Simulation summary

Ta<sub>3</sub>Ru [No. 225] was studied in r2SCAN meta-GGA, where its density of states within about 0.2 eV of the Fermi level equals 0.593 states/eV per atom, its mean Fermi velocity equals 5.192 10⁵ m/s, its Drude plasma energy (mean over directions) equals 5.784 eV, its resistivity times mean free path, ρλ (mean over directions) equals 10.19 10⁻¹⁶ Ω m² and its energy relative to the P4/mmm structure equals 76.10 meV/atom.

Within DFT-LDA, Ga3Al3Te2SeS3 [P31m] is found to have a mean electron effective mass of 0.46 m_e.

Co2NiAl3 [C2/m] was studied in r2SCAN meta-GGA, where its shortest distance from Co to its first shell of neighbours equals 2.403 Å and its longest distance from Co to its first shell of neighbours equals 2.944 Å.

Within DFT (PBEsol), LaAgCuAl<sub>3</sub> [No. 187] (keeping the LaAgCuZn<sub>3</sub> lattice) is found to have a density of states within about 0.2 eV of the Fermi level of 0.267 states/eV per atom, a Drude plasma energy (mean over directions) of 4.255 eV, a Drude plasma energy (in the basal plane) of 4.500 eV, a Drude plasma energy (along c) of 3.716 eV, a resistivity times mean free path, ρλ (mean over directions) of 19.07 10⁻¹⁶ Ω m² and a resistivity times mean free path, ρλ (in the basal plane) of 16.96 10⁻¹⁶ Ω m².